Computed values

At the r²SCAN+rVV10 level, the band of the bend of GeH bonded to two Ge and Si (mixed with the bend of GeH bonded to Ge and two Si; 2 modes per cell) on Si0.5Ge0.5(100), with OH on each dimer's Si and H on its Ge, on alternate sides of the row (1.2 nm² cell) (remark: one random arrangement of the alloy) shows a harmonic wavenumber of the band's lowest mode of 552 cm-1 and a harmonic wavenumber of the band's highest mode of 559 cm-1.

At the r2SCAN meta-GGA level, an O atom (bonded to 1 In and 3 Ga; 3.09 Å from the defect) at an O vacancy holding two H (charge +2; as one H on metal and a hydroxyl; the missing O was bonded to 1 In and 2 Ga; nearest metals Ga at 1.6 Å, Ga at 2.0 Å, In at 2.6 Å, Ga at 3.2 Å and Ga at 3.3 Å) in amorphous oxide with a metal composition of In:Ga:Zn = 1:4:1 (remark: not checked against measurements; a learned potential made the glass; without the cell's charged background, about 0.2 eV higher per unit of positive charge; with the core hole its sign may differ) shows an initial-state O 1s binding-energy shift (relative to its element's mean in the defect-free film) of 0.10 eV and an initial-state O 1s binding-energy shift (relative to the same atom without the defect) of -0.04 eV.

According to PBE0-D3(BJ)/SMD//B3LYP-D4, the splitting of the silicon model compound SiH2(OH)-SiH3 at the Si-Si bond by HF in water (3 further explicit waters, etchant at 1 mol/L, associative path) (remark: this method missed its lab check) has a Gibbs energy barrier at 25 °C (largest rise from the reactants or any minimum reached first) of 83.7 kJ/mol and a log10 of the Eyring rate per bond in s⁻¹ (25 °C, 1 mol/L of etchant) of -1.9.

According to PBEsol ΔSCF on r²SCAN geometries, Ge on Si's site next to interstitial F in diamond cubic Si (Fd-3m) (charge -1, atom: Si with 1 F at 1.88 Å, 3 Si at 2.37 Å and 1 Ge at 2.48 Å, 1.9 Å from the defect) (remark: such values missed their lab check; one k-point can split like atoms by about 0.3 eV; the frozen core may make Si's shifts 10 to 20% too large) has a core-level Si 2p binding-energy shift (relative to the perfect crystal) of -0.04 eV.

According to rev-vdW-DF2 with HSE06 band edges, a substitutional platinum impurity at the indium site in cubic InAs (F-43m) (with the pure elements as reservoirs) (remark: not checked against measurements) has a formation energy with Fermi level in mid gap of 1.21 eV and a most stable charge with Fermi level in mid gap of 1 e.

According to HISS, V_O + 2 H near the a-HfO2/a-In3GaZn2O8 interface (0.0 Å into the amorphous HfO2 from interface 2) (remark: one site in one model; includes a wider rearrangement of the stack; not checked against measurements) has a binding energy (positive if bound) relative to 2 free H atoms (charge 0 before and after) of 4.66 eV.

According to B2GP-PLYP-D3(BJ)//ωB97X-D3(BJ), the electron-induced dipolar dissociation of gaseous TiH3 into H⁻ and rearranged TiH2⁺ (remark: not checked against measurements) has a thermochemical threshold energy at 0 K of 8.78 eV.

According to PBEsol (partly with r²SCAN force constants) + T-matrix and Boltzmann transport, a substitutional antimony impurity at the gallium site in monoclinic Ga2O3 (octahedral Ga site, charge +2, no free-carrier scattering, averaged over directions) (remark: the same calculation in r2SCAN missed its lab check on dopants that give free carriers; the defect's scattering is probably a little low) has a lattice thermal conductivity at 300 K (1e17 defects/cm³) of 17.0 W/(m K), a lattice thermal conductivity at 300 K (1e18 defects/cm³) of 16.9 W/(m K), a lattice thermal conductivity at 300 K (1e19 defects/cm³) of 16.8 W/(m K), a lattice thermal conductivity at 300 K (1e20 defects/cm³) of 15.5 W/(m K) and a lattice thermal conductivity at 300 K (1e21 defects/cm³) of 10.4 W/(m K).

At the PBE0-D3(BJ)//ωB97X-D3(BJ) level, the GaCl2 + Br⁻ channel of DEA to gaseous GaCl2Br (remark: not checked against measurements) shows a thermochemical threshold energy at 0 K of 0.25 eV.

According to r²SCAN-D4//ωB97X-D3(BJ), the gas-phase protolysis Mo(CH2CHCH2)Cp(CO)2 + CH3OH → Mo(CH3O)Cp(CO)2 + CH3CHCH2 (remark: the same calculation in ωB97M-V missed its lab check on transition metals' reaction enthalpies) has a reaction enthalpy at 298 K of 37.6 kJ/mol.

At the r²SCAN + T-matrix and Boltzmann transport level, boron at an interstitial site in wurtzite GaN (P63mc) (charge +3, no free-carrier scattering, 1e20 defects/cm³, averaged over directions) (remark: this method missed its lab check on dopants that give free carriers; the defect's scattering is probably a little low) shows a reduction of the lattice thermal conductivity at 300 K of 71 % and an added thermal resistivity at 300 K of 10 m K/kW.

At the r²SCAN+rVV10 level, a top Ca atom (originally bonded to 5 O) carrying 2 acac (the surface has 2 H on its O atoms) on (100)-oriented CaO with a clean surface (1.37 nm² cell) shows a Bader charge of the Ca atom of 1.60 e, a total Bader charge of the ligands of -1.77 e, an outward displacement of the Ca atom of 0.60 Å, a length of the Ca atom's shortest bond to the surface of 2.29 Å and a number of the Ca atom's remaining bonds to the surface of 4.